formula & symmetry & case & theory & remark & workfunction [eV] \\
\hline
Au6Cu5In & - & (001)-oriented film, ≈13-Å-thick layer, film plane {110} in the underlying cubic frame, outermost Au exchanged for Ni & WC & - & 4.60 \\
Ti2Si & P-62m, hexagonal & (10-10) face, 17.7 Å thick & HSE06 hybrid DFT & - & 3.87 \\
CoNi3Cu2 & P4mm, tetragonal & (110) face, 3.5 Å thick & LDA+SOC & - & 5.19 \\
Ca2HgSn & Fm-3m & (110) surface, 16.0 Å film & DFT (PBEsol) & doubtful: the k-mesh, or the interpolation on it, may be too coarse & 3.22 \\
PtB & - & (11-20)-oriented film, thickness ≈ 9 Å & vdW-DF2 & - & 5.43 \\
Sc2O & - & (101)-oriented film, ~12 Å thick, outermost Sc replaced by Lu & MS-B86bl & - & 2.96 \\
SrMgAu2Zn2 & P-3m1, trigonal & (11-20) face, 4.5 Å thick & rMS-RPBEl & - & 3.58 \\
HfZr4Zn & P4/mmm, tetragonal & (110) face, 4.4 Å thick & r2SCAN meta-GGA & - & 4.01 \\
InSbTe4 & C2/m & (010) surface, 8.6 Å film & DFT-LDA & - & 4.99 \\
SiBiTe3 & - & Sn at the Bi position in a sheet, 25% Sn doping & LAK & - & 4.81 \\
Mg2IrZn2 & C2/c, monoclinic & (001) face, 13.2 Å thick & r2SCAN meta-GGA & - & 3.72 \\
Nb2CuSi2 & Immm, orthorhombic & (010) face, 12.9 Å thick & HSE03 & - & 4.43 \\
TaMo10 & C2/m & (100) surface, 5.6 Å film & r2SCAN meta-GGA & - & 3.68 \\
Rh2WO6 & P42/mnm, tetragonal & (001) face, 13.5 Å thick & DFT (PBEsol) & - & 4.42 \\
BaCu2Al & R-3m, rhombohedral & (10-10) face, 7.4 Å thick & DFT-LDA & - & 3.15 \\
Ni3Si4 & C2/m, monoclinic & (010) face, 3.6 Å thick & DFT (PBEsol) & - & 4.87 \\
Sc3Pd2Zn3 & P-62m, hexagonal & (10-10) face, 17.9 Å thick & DFT (PBEsol) & - & 3.48 \\
Ta4Mo & R-3m, rhombohedral & (0001) face, 14.1 Å thick & DFT (PBEsol) & - & 3.76 \\
BaInP & - & (100)-oriented film, about 8 Å thick, orientation given in the ordered crystal's axes, with strontium in place of the outermost barium & HSE06 hybrid DFT & doubtful & 3.67 \\
RhCoZnAl & F-43m, cubic & (110) face, 8.2 Å thick & DFT (PBEsol) & - & 4.81 \\
ScCl & R-3m, rhombohedral & freestanding sheet, 3 layers thick & TM & - & 4.40 \\
CaRuGa2 & Pnma & (001) surface, 8.8 Å film & r2SCAN meta-GGA & - & 3.17 \\
Au2Ag3Zn6 & - & (001)-oriented film, ~10 Å thick, indexed on the ordered crystal's axes & PBEsol+D3(BJ) & - & 4.59 \\
VIr2 & I41/amd & (001) surface, 11.5 Å film & v2-sregTM & doubtful & 5.17 \\
Ta3Ni2 & I4/mmm, tetragonal & (110) face, 8.9 Å thick & HSE06 hybrid DFT & - & 4.68 \\
NiCuIn4 & - & (101)-oriented film, approx. thickness: 7 Å, orientation: {111} (parent cubic basis) & DFT (PBEsol) & - & 4.18 \\
Sc3CoAg2 & Cmmm, orthorhombic & (010) face, 13.7 Å thick & r2SCAN meta-GGA & - & 3.41 \\
Ni2AgIn2 & P-3m1 & (11-20) surface, 8.6 Å film & r2SCAN+rVV10 & - & 4.55 \\
Cr3N & P6322, hexagonal & (11-20) face, 11.5 Å thick & r2SCAN+rVV10 & - & 3.74 \\
CoGe2 & C2/m & (100) surface, 3.6 Å film & r2SCAN meta-GGA & - & 4.21 \\
BaAg2BiAs & P4/nmm, tetragonal & (100) face, 9.4 Å thick & DFT (PBEsol) & - & 3.74 \\
Ga5AlN3As3 & P31m, trigonal & (10-10) face, 16.0 Å thick & r2SCAN+SOC & - & 4.35 \\